Calculated properties

Task: estimate the r²SCAN+rVV10 result for Fe2Ga2S5 (P-3m1).
Answer: D_calc 4.02 g/cm^3, formation energy ΔEcp relative to the most competing phases 42 meV per atom and cohesive energy of the solid 4.13 eV per atom

Q: What does DFT-r2SCAN give for indium(III) telluride (In2Te3) (Imm2)?
A: The D_calc is 5.45 g/cm^3, the formation energy ΔEcp relative to the most competing phases is 3 meV per atom and the cohesive energy of the solid is 2.77 eV per atom.
Experimentally, In2Te3 (F-43m) has a cohesive energy of 2.72 eV per atom (heats of formation). Experimentally, In2Te3 (β, sphalerite, F-43m) has a density of 5.73 g/cm³.

Q: What does r²SCAN+U give for K2Ti2O5 (C2/c)?
A: The D_calc is 3.24 g/cm^3 and the formation energy ΔEcp relative to the most competing phases is 45 meV per atom.

Q: What does DFT-r2SCAN give for Mn2Rh4Se3S5 (Cm)?
A: The D_calc is 5.75 g/cm^3, the formation energy ΔEcp relative to the most competing phases is 16 meV per atom and the cohesive energy of the solid is 4.33 eV per atom.

Q: What does DFT-PBE give for SrBiO2Br (I4mm)?
A: The D_calc is 6.13 g/cm^3, the formation energy ΔEcp relative to the most competing phases is 43 meV per atom and the cohesive energy of the solid is 4.25 eV per atom.

Task: estimate the DFT-PBE result for NbFe3Co4 (Im-3m).
Answer: D_calc 8.41 g/cm^3, formation energy ΔEcp relative to the most competing phases 133 meV per atom, cohesive energy of the solid 5.21 eV per atom and total DOS at the Fermi energy 1.00 per eV per atom

Q: What does r²SCAN+U give for O'3-sodium manganese dioxide?
A: The D_calc is 4.23 g/cm^3 and the formation energy ΔEcp relative to the most competing phases is -70 meV per atom.
In the lab, NaMnO2 (β, Pmmn) shows a density of 4.2 g/cm³.

Q: What does DFT-r2SCAN give for Tl3InTe4 (I-42m)?
A: The D_calc is 7.50 g/cm^3, the formation energy ΔEcp relative to the most competing phases is 7 meV per atom and the cohesive energy of the solid is 2.60 eV per atom.

Q: What does DFT-r2SCAN give for Li2CrH7 (Imm2)?
A: The D_calc is 1.78 g/cm^3, the formation energy ΔEcp relative to the most competing phases is 105 meV per atom and the cohesive energy of the solid is 2.41 eV per atom.

Q: What does DFT-PBE give for wurtz-stannite copper zinc silicon sulfide?
A: The D_calc is 3.94 g/cm^3, the formation energy ΔEcp relative to the most competing phases is -6 meV per atom and the cohesive energy of the solid is 3.68 eV per atom.
In experiments on it, the density is 3.94 g/cm³ (orthorhombic).

Task: estimate the DFT-r2SCAN result for thallium tetrathiophosphate (Tl3PS4) (P-1).
Answer: D_calc 5.90 g/cm^3, formation energy ΔEcp relative to the most competing phases 17 meV per atom and cohesive energy of the solid 3.19 eV per atom
Experiment gives Tl3PS4 (K3PS4 type, Pnma) a density of 6.04 g/cm³ (X-ray density, X-ray diffraction).

Task: estimate the DFT-r2SCAN result for BaYAgTe3 (Cmcm).
Answer: D_calc 6.05 g/cm^3, formation energy ΔEcp relative to the most competing phases -26 meV per atom and cohesive energy of the solid 4.13 eV per atom

Task: estimate the r²SCAN+U result for barium monoferrite (BaFe2O4) (C2).
Answer: D_calc 4.55 g/cm^3
As measured, BaFe2O4 (hexagonal, P63/mmc) has a density of 4.78 g/cm³ (298 K, X-ray).

Q: What does r²SCAN+U give for Pr2NiZrO6 (P21/c)?
A: The D_calc is 6.73 g/cm^3 and the formation energy ΔEcp relative to the most competing phases is 8 meV per atom.

Task: estimate the r²SCAN+U result for BaMoO3 (P4/mmm).
Answer: D_calc 6.89 g/cm^3, formation energy ΔEcp relative to the most competing phases 20 meV per atom and total DOS at the Fermi energy 0.14 per eV per atom
Experiment gives BaMoO3 (perovskite type, Pm-3m) a density of 7.079 g/cm³ (X-ray cell volume).

Q: What does DFT-PBE give for TaIr (Pnma)?
A: The D_calc is 18.82 g/cm^3, the formation energy ΔEcp relative to the most competing phases is 26 meV per atom, the cohesive energy of the solid is 8.31 eV per atom and the total DOS at the Fermi energy is 0.45 per eV per atom.